| Crystal | Symmetry | Functional | Result |
|---|---|---|---|
| La3AuZn3 | No. 44 | r2SCAN meta-GGA | interband ε2 at 0.5 eV 89; interband ε2 at 0.75 eV 60; interband ε2 at 1 eV 50; interband ε2 at 1.25 eV 35; interband ε2 at 1.5 eV 26; interband ε2 at 2 eV 15 |
| Na2FeCl2F4 | No. 12 | r2SCAN+U | me* 25.00 m_0 |
| Ce2TeS2 | P-3m1 | r2SCAN+rVV10 | electron density-of-states effective mass 6.2 m_0; 300 K effective density of conduction-band states NC 3.9e+20 cm^-3; ΔE to next CB (same spin) 0.11 eV; effective mass of a hole (m*h) 4.9 m_0; valence-band density-of-states effective mass 3.2 m_0; valence-band effective DOS at 300 K 1.4e+20 cm^-3 |
| PmSm4N5 | I4 | r2SCAN meta-GGA | me* 0.14 m_0 |
| KSrB5O9 | No. 14 | r2SCAN meta-GGA | average volume of potassium atoms by Bader partitioning 18.7 Å^3; average volume of strontium atoms by Bader partitioning 17.6 Å^3; average volume of boron atoms by Bader partitioning 1.4 Å^3; average volume of oxygen atoms by Bader partitioning 15.6 Å^3 |
| Hg2BrF2 | No. 2 | r2SCAN+rVV10 | electric field gradient Vzz at Br 31.3 ×10²¹ V/m²; quadrupole asymmetry parameter for bromine 0.16; magnitude of CQ(Br) 233 MHz; highest Br NQR frequency 117 MHz |
| Zn2O(SO4) | C2/m | r2SCAN meta-GGA | Pugh ratio (K/G) 2.24; longitudinal sound velocity 4.97 km s⁻¹; vt 2.63 km s⁻¹; average sound velocity 2.94 km s⁻¹; Debye characteristic temperature 378 K; κph,min 1.1 W/(m K) |
| Na2InVF8 | No. 65 | r2SCAN+U | heat of formation -3.0 eV/atom |
| MnFeB | P-1 | r2SCAN meta-GGA | average volume of manganese atoms by Bader partitioning 9.8 Å^3; average volume of iron atoms by Bader partitioning 10.1 Å^3; average volume of boron atoms by Bader partitioning 8.4 Å^3 |
| AgScF4 | No. 14 | r2SCAN meta-GGA | elastic stiffness C11 62.3 GPa; elastic stiffness C12 43.2 GPa; elastic stiffness C13 33.3 GPa; elastic stiffness C22 77.9 GPa; elastic stiffness C23 48.9 GPa; elastic stiffness C33 87.7 GPa |
| Y4NiRh | C2/c | r2SCAN meta-GGA | reflectance at a wavelength of 450 nm 46 %; reflectance at a wavelength of 550 nm 48 %; reflectance at a wavelength of 633 nm 49 %; reflectance at a wavelength of 650 nm 49 % |
| Cs2RbPO4 | No. 44 | r2SCAN meta-GGA | me* 0.55 m_0 |
| Ca2La3Bi3 | No. 193 | r2SCAN+rVV10 | Ca 3d partial density of states at the Fermi level per eV per Ca atom 0.26; La 5d partial density of states at the Fermi level per eV per La atom 0.60; La 4f partial density of states at the Fermi level per eV per La atom 0.055; Bi 6s partial density of states at the Fermi level per eV per Bi atom 0.007; Bi 6p partial density of states at the Fermi level per eV per Bi atom 0.050 |
| Rb2AgPa2Se6 | C2/m | r2SCAN+rVV10 | atomic volume 32 Å³ per atom |
| Ca4IrZn | No. 15 | r2SCAN meta-GGA | interband ε2 at 0.5 eV 77; interband ε2 at 0.75 eV 49; interband ε2 at 1 eV 36; interband ε2 at 1.25 eV 25; interband ε2 at 1.5 eV 17; interband ε2 at 2 eV 10 |
| In2CrF6 | No. 2 | r2SCAN+U | E_hull 48 meV/atom; ρ 4.79 g/cm³ |